{"compound": "La₃Cu₄Zn₄", "space_group": "Immm", "method": "r²SCAN", "number of 5d electrons per lanthanum atom in filled states": 2.6, "occupied La 5d band centre relative to EF [eV]": -2.10, "number of 4f electrons per lanthanum atom in filled states": 0.2, "occupied La 4f band centre relative to EF [eV]": -1.54, "number of 3d electrons per copper atom in filled states": 9.7, "occupied Cu 3d band centre relative to EF [eV]": -3.22}
{"compound": "AgPtPuO₆", "space_group": "P-31c", "method": "HSE06", "theoretical Eg [eV]": 1.0}
{"compound": "FeNiIrZn", "space_group": "I-4m2", "method": "r²SCAN", "remark": "metallic, and in good metals electrons carry most of the heat", "bulk-to-shear modulus ratio": 3.26, "longitudinal wave velocity [km s⁻¹]": 4.90, "S-wave velocity VS [km s⁻¹]": 2.29, "mean sound velocity vm [km s⁻¹]": 2.57, "Debye temp. [K]": 329, "minimum lattice thermal conductivity [W/mK]": 0.97}
{"compound": "AuSbSe", "space_group": "C2/c", "method": "r2SCAN+rVV10", "electron density-of-states effective mass [mₑ]": 0.80, "effective density of states for electrons at room temperature [cm^-3]": 1.8e+19, "CB1–CB2 separation [eV]": 0.34, "mh* [mₑ]": 0.35, "hole DOS mass mdh [mₑ]": 0.71, "effective density of states at the valence band edge at room temperature [cm^-3]": 1.5e+19}
{"compound": "C₃H₇CdNO₆", "space_group": "Pna2₁", "method": "r2SCAN+rVV10", "band gap pressure coefficient [meV/GPa]": -62.9, "theoretical V(dE_g/dV) [eV]": 1.72, "theoretical direct band gap deformation potential ∂Eg,dir/∂ln V [eV]": 1.66, "bulk modulus B [GPa]": 27.4}
{"compound": "Ba₂SrSi₆", "space_group": "P6/mmm", "method": "r²SCAN", "bulk elastic modulus [GPa]": 55}
{"compound": "Y2InPb3", "space_group": "Cmmm", "method": "r²SCAN", "width of the hyperbolic region [eV]": 0.00, "absorptive part ε2 of the interband dielectric function averaged from 800 to 2500 nm": 51}
{"compound": "MgRh2Ir", "space_group": "Cmmm", "method": "r²SCAN", "formation enthalpy [eV/atom]": -0.3}
{"compound": "EuIn₂P₂", "space_group": "P6₃/mmc", "method": "r2SCAN+rVV10", "main component Vzz of the EFG tensor at Eu [×10²¹ V/m²]": 3.01, "EFG asymmetry parameter η at the Eu site": 0.00, "Eu quadrupolar coupling magnitude [MHz]": 65.8, "highest ν_NQR(Eu) [MHz]": 19.7, "main component Vzz of the EFG tensor at In [×10²¹ V/m²]": -10.2, "EFG asymmetry parameter η at the In site": 0.00}
{"compound": "Zr6ZnC4", "space_group": "Cmcm", "method": "r²SCAN", "volume-specific absorption cross-section σ_abs/V of a small sphere in H₂O (400–700 nm) [μm²/μm³]": 14, "volume-specific absorption cross-section σ_abs/V of a small sphere in H₂O (700–1350 nm) [μm²/μm³]": 7.5}
{"compound": "Sc₅Ni₄Si₆", "space_group": "Immm", "method": "r²SCAN", "density of states at the Fermi level [per eV per atom]": 0.27}
{"compound": "AgBiTe2", "space_group": "Pnma", "method": "r2SCAN+rVV10", "number of 4d electrons per silver atom in filled states": 9.9, "occupied Ag 4d band center relative to the valence band maximum [eV]": -3.90, "number of 6s electrons per bismuth atom in filled states": 2.0, "occupied Bi 6s band center relative to the valence band maximum [eV]": -10.74, "number of 6p electrons per bismuth atom in filled states": 2.6, "number of 5s electrons per tellurium atom in filled states": 1.8}
{"compound": "CaV₃Sb₄", "space_group": "Fmmm", "method": "r²SCAN", "DOS at EF with SOC [per eV per atom]": 0.43}
{"compound": "Sc3Ru3GeAs2", "space_group": "P-62m", "method": "r²SCAN", "real permittivity ε′ at 633 nm": 6.2, "imaginary dielectric function ε2(633 nm)": 20}
{"compound": "Hg3Sb2Br2", "space_group": "P-1", "method": "r2SCAN+rVV10", "Br quadrupolar coupling magnitude [MHz]": 246, "highest ν_NQR(Br) [MHz]": 123}
{"compound": "RbNaPa₂S₅", "space_group": "I4/mcm", "method": "HSE06", "theoretical Eg [eV]": 0.8}
{"compound": "C₉H₁₁AlO₂Se", "space_group": "P-1", "method": "r2SCAN+rVV10", "nearest-neighbour H–C distance [Å]": 1.08, "nearest-neighbour C–O distance [Å]": 1.25, "shortest C–C distance [Å]": 1.39, "nearest-neighbour Al–O distance [Å]": 1.82, "nearest-neighbour C–Se distance [Å]": 1.91}
{"compound": "Fe(SO₄)₂", "space_group": "P1", "method": "HSE06", "max. abs. magnetic moment per Fe atom (within atomic spheres) [Bohr magnetons]": 4.10, "max. abs. magnetic moment per O atom (within atomic spheres) [Bohr magnetons]": 0.44}
{"compound": "Ag₆Au₅Sn", "space_group": "Immm", "method": "r²SCAN", "absorptive part ε2 of the interband dielectric function averaged from 800 to 2500 nm": 37}
{"compound": "K₃RuO₄F", "space_group": "I4/mcm", "method": "r²SCAN", "mean combined spin moment of each Ru atom and the polarization it induces [Bohr magnetons]": 2}
{"compound": "AlSbSe₃", "space_group": "Cmc2₁", "method": "r2SCAN+rVV10 shifted to the HSE06 gap", "index of refraction for a-polarized light (589 nm)": 3.72, "refractive index n along [010] at λ = 589 nm": 3.43, "RI at 589 nm (along c)": 3.43}
{"compound": "Zr4FeCoP2", "space_group": "Pm", "method": "r²SCAN", "bulk elastic modulus [GPa]": 150}
{"compound": "CuPt₃O₆", "space_group": "Cmmm", "method": "r2SCAN+U", "DOS at EF with SOC [per eV per atom]": 0.17}
{"compound": "CsTl₂PbCl₅", "space_group": "Immm", "method": "r2SCAN+rVV10", "mean atoms-in-molecules (AIM) charge on Cs [e]": 0.90, "mean atoms-in-molecules (AIM) charge on Tl [e]": 0.75, "mean atoms-in-molecules (AIM) charge on Pb [e]": 1.29, "mean atoms-in-molecules (AIM) charge on Cl [e]": -0.74}
{"compound": "CaTiIr2Si", "space_group": "I-4m2", "method": "r²SCAN", "Im ε_inter at ħω = 3 eV": 19, "Im ε_inter at ħω = 5 eV": 9.4}
{"compound": "Ta4Fe4Si7", "space_group": "I4/mmm", "method": "r²SCAN", "Ta 5d partial density of states at the Fermi level per eV per Ta atom": 0.77, "Fe 3d partial density of states at the Fermi level per eV per Fe atom": 0.60, "Si 3p partial density of states at the Fermi level per eV per Si atom": 0.11}
{"compound": "Sr2CoN", "space_group": "P4/mmm", "method": "r2SCAN+rVV10", "Sr 4d partial density of states at the Fermi level per eV per Sr atom": 0.57, "Co 3d partial density of states at the Fermi level per eV per Co atom": 0.61, "N 2p partial density of states at the Fermi level per eV per N atom": 0.086}
{"compound": "C₉H₁₂N₄S", "space_group": "P-1", "method": "r2SCAN+rVV10", "ΔE_hull [meV per atom]": 228, "cohesive energy (E_coh) [eV/atom]": 4.61, "crystal density [g cm⁻³]": 1.47}
{"compound": "KCd₄AsP₂", "space_group": "R-3m", "method": "r2SCAN+rVV10 shifted to the HSE06 gap", "long-wavelength index of refraction": 3.40, "electronic dielectric constant": 11.6, "real refractive index (589 nm)": 4.50, "Δn(λ → ∞)": 0.424, "589 nm birefringence": 0.486, "direct absorption onset at α = 1 μm⁻¹ [eV]": 0.60}
{"compound": "Y₂Ir₃Ge₄", "space_group": "Cmce", "method": "r²SCAN", "real permittivity ε′ at 633 nm": 3.0, "imaginary dielectric function ε2(633 nm)": 15}
{"compound": "ZrTa₂Co₉", "space_group": "R-3m", "method": "r²SCAN", "theoretical Eg [eV]": 0.0}
{"compound": "C₉H₄OF₄", "space_group": "P1", "method": "r2SCAN+rVV10", "band gap pressure coefficient [meV/GPa]": -70.0, "theoretical V(dE_g/dV) [eV]": 0.92, "theoretical direct band gap deformation potential ∂Eg,dir/∂ln V [eV]": 0.92, "bulk modulus B [GPa]": 13.1}